transition-state theory on HSE06-D3(BJ)//r2SCAN+rVV10 gives thiophene adsorbed on amorphous Si₃N₄, surface groups: 4.3 NH₂/nm² + 4.3 NH/nm² (1.16 nm² supercell, gas pressure 10 Pa) (remark: not checked against measurements; one patch of a glass that a learned potential made; the slab has a lower form) a log10(θ) at adsorption-desorption equilibrium for the intact molecule, 250 °C, reactions ignored of -5.9.
transition-state theory on r2SCAN+rVV10 gives aniline adsorbed on bare amorphous Al₂O₃ substrate (1.11 nm² supercell, gas pressure 10 Pa) (remark: one patch of a glass that a learned potential made) a log10(θ) at adsorption-desorption equilibrium for the intact molecule, 250 °C, reactions ignored of 0.0.
transition-state theory on ωB97M-V//r2SCAN+rVV10 predicts that tricarbonyl(1,3-cyclohexadiene)ruthenium adsorbed on a full inhibitor layer of bis(dimethylamino)dimethylsilane (bound by SiMe2(NMe2)2 + H* → SiC4H12N* + C2H7N; 0.7 per nm²) on methyl-functionalized amorphous SiO₂ (model of SiOCH) with 2.8 Si-CH₃/nm² and 1.4 OH/nm² (1.45 nm² supercell, gas pressure 10 Pa) (remark: not checked against measurements; one patch of a glass that a learned potential made; the slab may have a lower form; with estimated vibrations) has a log10(θ) at adsorption-desorption equilibrium for the intact molecule, 250 °C, reactions ignored of -8.3.
transition-state theory on rev-vdW-DF2//r2SCAN+rVV10 predicts that HfCl4 adsorbed on a full inhibitor layer of butanal (bound by butanal → C4H7O* + ½ H2; 5.6 per nm²), less one molecule per cell, on clean TiN(100) surface (1.78 nm² supercell, gas pressure 10 Pa) (remark: not checked against measurements; it binds more strongly between the inhibitors; with estimated vibrations) has a log10(θ) at adsorption-desorption equilibrium for the intact molecule, 250 °C, reactions ignored of -10.9.
transition-state theory on ωB97M-V//r2SCAN+rVV10 predicts that (2,4-dimethylpentadienyl)(ethylcyclopentadienyl)ruthenium adsorbed on amorphous HfO2 with 6.7 OH per nm² (1.19 nm² cell, gas at 10 Pa) (remark: not checked against measurements; one patch of a glass that a learned potential made) has a log10(θ) at adsorption-desorption equilibrium for the intact molecule, 250 °C, reactions ignored of -0.4.
transition-state theory on optB88-vdW//r2SCAN+rVV10 predicts that MoO2Cl2 adsorbed on a full inhibitor layer of butanethiol (bound by BuSH → C4H9S* + ½ H2; 6.1 per nm²), less one molecule per cell, on bare Cu(111) (1.48 nm² cell, gas at 10 Pa) (remark: not checked against measurements; the inhibitors move aside, over an unknown barrier; with estimated vibrations) has a log10(θ) at adsorption-desorption equilibrium for the intact molecule, 400 °C, reactions ignored of -6.4.
transition-state theory on rev-vdW-DF2//r2SCAN+rVV10 predicts that tetrakis(dimethylamido)molybdenum adsorbed on a full inhibitor layer of acetylacetone (enol) (bound by Hacac → C5H7O2* + ½ H2; 2.7 per nm²) on pristine W(110) (1.48 nm² supercell, gas pressure 10 Pa) (remark: not checked against measurements; with estimated vibrations) has a log10(θ) at adsorption-desorption equilibrium for the intact molecule, 250 °C, reactions ignored of -9.3.
transition-state theory on rev-vdW-DF2//r2SCAN+rVV10 predicts that ethanol adsorbed on bare Mo(110) (1.12 nm² cell, gas at 10 Pa) (remark: this method missed its lab check on desorption) has a log10(θ) at adsorption-desorption equilibrium for the intact molecule, 250 °C, reactions ignored of -4.2.